First-principles data

Task: estimate the hybrid DFT (HSE06) result for Fe₃Se₄S₂ in Pm, no. 6.
Answer: calculated least direct gap 1.53 eV

Q: What does hybrid DFT (HSE06) give for CdIn2GeN4 in I-42m?
A: The calculated least direct gap is 1.14 eV.

Q: What does hybrid DFT (HSE06) give for SrScO(BO3) in Pnma?
A: The calculated least direct gap is 5.94 eV.

Q: What does hybrid DFT (HSE06) give for ordered Hf₀.₇₅Zr₀.₂₅O₂ in I-42m, no. 121?
A: The calculated least direct gap is 6.19 eV and the calculated band gap with spin-orbit coupling is 6.16 eV.

Q: What does hybrid DFT (HSE06) give for NaCa₃MgFeSi₄O₁₄ in P1, no. 1?
A: The calculated least direct gap is 4.63 eV.

In experiments on PbCuAsS3 (Pmn21), the band gap is 1.31 eV (orthorhombic) and the band gap is 1.33 eV (295 K).
Q: What does hybrid DFT (HSE06) give for seligmannite (PbCuAsS₃)?
A: The calculated least direct gap is 1.68 eV and the calculated band gap with spin-orbit coupling is 1.24 eV.

Q: What does HSE06+D3 give for ilmenite-type TlSbO₃ in R-3, no. 148?
A: The calculated least direct gap is 3.60 eV, the calculated band gap with spin-orbit coupling is 3.27 eV, the density is 7.28 g/cm³ and the energy above competing phases is -86 meV/atom.

In the lab, SrAl4O7 (C2/c) shows an optical gap of 5.11 eV (powder, doped with 15% Dy3+, combustion synthesis, UV absorption).
Task: estimate the hybrid DFT (HSE06) result for SrAl4O7 in Pnma.
Answer: calculated least direct gap 5.79 eV and calculated band gap with spin-orbit coupling 5.75 eV